Simulation summary

1. Ag2SnBr4Cl2 [I4/mmm]: MACE-MPA-0 (machine-learned potential) (remark: doubtful: it relaxed to a cell whose proportions differ from the given one's by over 8%; without LO-TO splitting) highest zone-center phonon 310 cm-1
2. ordered W0.25Mo0.75S2 [P-6m2], (0001) biaxial strain, ε = -2.4%: rVV10 (remark: without LO-TO splitting) highest zone-center phonon 456 cm-1
3. ordered GaP0.2As0.8 [Cm]: GFN1-xTB (tight binding) (remark: without LO-TO splitting) highest zone-center phonon 308 cm-1
4. Ta3V3C2N [P3]: SevenNet-l3i5 (machine-learned potential) (remark: without LO-TO splitting) highest zone-center phonon 637 cm-1